DFT results

- TaIr5Al4 in P4/mmm, No. 123: PET-OMAD-S (machine-learned potential) shear modulus (Hill average) 119.6 GPa, Young's modulus (Hill average) 307.7 GPa, elastic constant C11 412.9 GPa, elastic constant C12 140.8 GPa, elastic constant C13 180.0 GPa, elastic constant C33 332.0 GPa
- NbTiC in P4/nmm, No. 129: PET-MAD-S 1.6 (machine-learned potential) shear modulus (Hill average) 114.8 GPa, Young's modulus (Hill average) 284.6 GPa, elastic constant C11 348.7 GPa, elastic constant C12 146.7 GPa, elastic constant C13 103.0 GPa, elastic constant C33 261.3 GPa
- WNiIrRh in I-4m2, No. 119: PET-OMat-S (machine-learned potential) shear modulus (Hill average) 135.8 GPa, Young's modulus (Hill average) 352.1 GPa, elastic constant C11 399.4 GPa, elastic constant C12 211.7 GPa, elastic constant C13 233.4 GPa, elastic constant C33 443.3 GPa
- ZrPdCuSn in F-43m, No. 216: PET-MAD-S 1.6 (machine-learned potential) shear modulus (Hill average) 34.19 GPa, Young's modulus (Hill average) 94.49 GPa, elastic constant C11 155.1 GPa, elastic constant C12 122.6 GPa, elastic constant C44 55.94 GPa, Poisson's ratio (Hill average) 0.382